First-principles data

We ran r²SCAN on Sn5Pb3Si2 (Imm2) ((010)-plane biaxial strain: -4.5%) and found that its calculated bandgap is 0.00 eV. When wurtzite CdS ((10-10)-plane biaxial strain: -1%) is calculated with GGA-PBEsol (remark: doubtful), the ε∞ (isotropic average) is 6.268 and the zero-frequency electronic refractive index (directional average) is 2.504. As measured, unstrained CdS (greenockite, P63mc) has a refractive index of 2.5. As measured, unstrained CdS (wurtzite, P63mc) has an electronic permittivity of 5.2 (298 K).